Computed values

| formula | symmetry | case | theory | remark | ΔHf [eV per atom] | experimental value |
|---|---|---|---|---|---|---|
| AgAl | Cmmm | - | r²SCAN | - | 0.0 | - |
| Hg7 Mo1 | Fm-3m | - | revTPSS | doubtful: it includes the strain energy of another functional's geometry | 0.2 | - |
| Li1 Na1 S4 Y2 | P-1 | P-1-ordered | r²SCAN | - | -2.1 | - |
| Al2 B1 La1 | P6₂22 | - | SevenNet-l3i5 (machine-learned potential) | - | -0.2 | - |
| AlPO4 | I-42m | - | r²SCAN | doubtful: it includes the strain energy of another functional's geometry | -2.6 | AlPO4 (hexagonal, P3121): formation enthalpy -1734 kJ/mol (298.15 K) |
| As5 Ga1 In6 N2 | R3m | - | PET-MAD-S 1.6 (machine-learned potential) | - | -0.1 | - |
| ordered In₀.₂₅Ga₀.₇₅As | P-4m2 | - | PET-OMat-S+D3(BJ) (machine-learned potential) | - | -0.2 | - |
| Cd1 Mn2 Te3 | P3m1 | - | r²SCAN | doubtful: it includes the strain energy of another functional's geometry | -0.5 | - |
| hexagonal BN | - | P63/mmc starting geometry | PET-OMat-S (machine-learned potential) | doubtful: it includes the strain energy of another functional's geometry | -1.3 | formation enthalpy -254.4 kJ/mol, or -1.318 eV/atom (hexagonal, 298 K) |
| C2 Ge2 Pb1 Si3 | P3m1 | - | r2SCAN+rVV10 | doubtful: it includes the strain energy of another functional's geometry | 0.2 | - |
| N2 Ta1 Ti1 | Imm2 | - | MACE-MPA-0 (machine-learned potential) | - | -1.3 | - |
| Al3 Ga3 In1 P7 | Cm | - | PET-OMAD-S (machine-learned potential) | - | -0.4 | - |
| ordered Cd₀.₅Zn₀.₅Se | P3m1 | - | PET-OMAD-S+D3(BJ) (machine-learned potential) | - | -0.5 | - |
| Pd2 S1 Se1 Te2 | Pm | - | GGA-PBE | - | -0.3 | - |
| Mn1 O7 Sb1 Tb2 | Imma | - | PBE+U | - | -3.0 | - |
| Fe3 Mn1 | P4/mmm | - | LDA | - | 0.0 | - |